GGA-PBEsol predicts that the band of the bend of OH bonded to Hf and Si (one mode per cell) at the reacting site before the step O-Hf(NEtMe)(OH)2* + H2O → O-Hf(OH)3* + HNEtMe (earlier: Hf(NEtMe)4 binds at O-H and loses NEtMe as HNEtMe, then H2O replaces the grafted group's NEtMe with OH, releasing HNEtMe (twice)) on α-cristobalite SiO2(101) with 4.9 single silanols per nm² (1.6 nm² cell) (remark: not checked against measurements; rough, from few k-points) has a per-cell infrared absorption intensity summed over x and y in the surface plane of 300 km/mol.